monoclinic HfO₂(001) after amination to coverages of 3.8 nm⁻² bridging NH₂ and 3.8 nm⁻² bridging OH, MoF6 adsorbed, lateral cell area: 1.06 nm² by transition-state theory on HSE06-D3(BJ)//r²SCAN+rVV10 (remark: not checked against measurements; includes a surface proton's move; the slab has a lower form) -> molecular desorption activation energy from the local Arrhenius slope at 250 °C 1.22 eV, 150 °C rate constant for desorption as the intact molecule, as log10(k/s⁻¹) 3.2, 250 °C rate constant for desorption as the intact molecule, as log10(k/s⁻¹) 6.0, 350 °C rate constant for desorption as the intact molecule, as log10(k/s⁻¹) 7.9, 450 °C rate constant for desorption as the intact molecule, as log10(k/s⁻¹) 9.2
amorphous SiO2 with 4.1 OH per nm², (1,3-cyclohexadiene)(methylcyclopentadienyl)iridium adsorbed, 1.45 nm² cell by transition-state theory on ωB97M-V//r²SCAN+rVV10 (remark: not checked against measurements; one patch of a glass that a learned potential made; the slab has a lower form) -> molecular desorption activation energy from the local Arrhenius slope at 250 °C 1.04 eV, 150 °C rate constant for desorption as the intact molecule, as log10(k/s⁻¹) 5.5, 250 °C rate constant for desorption as the intact molecule, as log10(k/s⁻¹) 7.9, 350 °C rate constant for desorption as the intact molecule, as log10(k/s⁻¹) 9.5, 450 °C rate constant for desorption as the intact molecule, as log10(k/s⁻¹) 10.6
Ru (0001), bare, HfI4 adsorbed on a full inhibitor layer of bis(dimethylamino)dimethylsilane (bound by SiMe2(NMe2)2 → SiC6H17N2* + ½ H2; 1.9 per nm²), less one molecule per cell,, lateral cell area: 1.57 nm² by transition-state theory on optB88-vdW//r²SCAN+rVV10 (remark: not checked against measurements; with estimated vibrations) -> molecular desorption activation energy from the local Arrhenius slope at 250 °C 3.57 eV, 150 °C rate constant for desorption as the intact molecule, as log10(k/s⁻¹) -24.0, 250 °C rate constant for desorption as the intact molecule, as log10(k/s⁻¹) -15.9, 350 °C rate constant for desorption as the intact molecule, as log10(k/s⁻¹) -10.4